DFT results

We ran HSE on neutral V$_{\mathrm{In}}$ (12-fold site) in Sr$_2$IrAuIn$_4$ (Amm2, no. 38) (32-atom supercell) and found that its DOS within ~0.4 eV of E$_F$ is 0.416 states/eV per atom.

When neutral V$_{\mathrm{In}}$ (site 2 of 2) in ordered In$_{0.5}$Ga$_{0.5}$As (R3, no. 146) (32-atom supercell, referenced to the pure elements) is calculated with PBEsol+D3(BJ) (remark: doubtful: it includes the strain energy of another functional's geometry), the formation energy is 2.1 eV.